Computed values

Q: What does transition-state theory on HSE06-D3(BJ)//r²SCAN+rVV10 give for the reaction Mo(cht)(CO)3 → Mo(cht)(CO)2* + CO (Mo(cht)(CO)3 = tricarbonyl(cycloheptatriene)molybdenum) on a-HfO2 (6.7 OH/nm²) (lateral cell area 1.19 nm², under 10 Pa of gas) (remark: not checked against measurements; one patch of a glass that a learned potential made)?
A: The Arrhenius activation energy of desorption of the gaseous product (250 °C) is 0.17 eV and the log10 of the rate constant of desorption of the gaseous product in s⁻¹ (250 °C) is 12.3.